Computed values

DFT (PBEsol) run on SiO2(101) (α-cristobalite, 4.9 single silanols/nm²), band of the antisymmetric Si-O stretch of O bonded to two Si (one mode per cell) at the reacting site before the step O-SiMe3* + SiH(NMe2)3 → O-SiH(NMe2)2* + SiMe3(NMe2) (earlier: SiMe3(NMe2) binds at O-H and loses NMe2 as HNMe2), simulation cell of 1.6 nm² (remark: not checked against measurements) finished: infrared intensity per cell for polarization perpendicular to the surface = 300 km/mol